DFT results

When P on Si's site in beta-Si3N4 (P63/m) (charge -2, spin 1/2, about C1 symmetry, nucleus: Si with 4 N at 1.72 to 1.75 Å, 2.89 Å from the atom with the most spin, mean of 2 alike) is calculated with PBEsol on HSE06 geometries (remark: this charge is never the stable one; the isotropic part lacks core polarization), the isotropic HFCC of ²⁹Si is -38.1 MHz and the A<sub>dip</sub>(²⁹Si) (A∥ = A<sub>iso</sub> + 2A_dip) is -2.04 MHz.
We ran r²SCAN on HSE06 geometries on the point defect Cu<sub>Si</sub> in low quartz (SiO<sub>2</sub>) (charge 0, spin 3/2, about C2 symmetry, nucleus: Si with 4 O at 1.61 to 1.63 Å, 3.11 Å from the atom with the most spin, mean of 2 alike, the lower in isotropic coupling's size of 2 such) (remark: the isotropic part lacks core polarization) and found that its isotropic HFCC of ²⁹Si is 0.12 MHz and its A<sub>dip</sub>(²⁹Si) (A∥ = A<sub>iso</sub> + 2A_dip) is -0.85 MHz.
We ran PBEsol on HSE06 geometries on an O<sub>i</sub>-N<sub>i</sub> pair in 4H-SiC (P6<sub>3</sub>mc) (4H polytype, charge +2, spin 1/2, about Cs symmetry, nucleus: Si with 4 C at 1.86 to 1.97 Å, 2.81 Å from the atom with the most spin, mean of 2 alike) (remark: the isotropic part lacks core polarization) and found that its isotropic HFCC of ²⁹Si is -40.0 MHz and its A<sub>dip</sub>(²⁹Si) (A∥ = A<sub>iso</sub> + 2A_dip) is -7.57 MHz.
When the point defect V<sub>Si</sub> in sinoite (Si<sub>2</sub>N<sub>2</sub>O) (charge +1, spin 1/2, about C1 symmetry, nucleus: Si with 1 O at 1.62 Å and 3 N at 1.72 to 1.73 Å, 4.3 Å from the atom with the most spin) is calculated with DD-PBE0 on HSE06 geometries (remark: the state is in doubt; the isotropic part lacks core polarization), the isotropic HFCC of ²⁹Si is 1.20 MHz and the A<sub>dip</sub>(²⁹Si) (A∥ = A<sub>iso</sub> + 2A_dip) is -0.14 MHz.
When Ga on Si's site next to Zn on Si's site in diamond cubic Si (Fd-3m) (charge 0, spin 1/2, about Cs symmetry, nucleus: Si with 4 Si at 2.36 to 2.37 Å, 3.82 Å from the atom with the most spin, mean of 2 alike) is calculated with PBEsol on HSE06 geometries (remark: probably depends on the cell's size; the isotropic part lacks core polarization), the isotropic HFCC of ²⁹Si is -4.30 MHz and the A<sub>dip</sub>(²⁹Si) (A∥ = A<sub>iso</sub> + 2A_dip) is -2.24 MHz.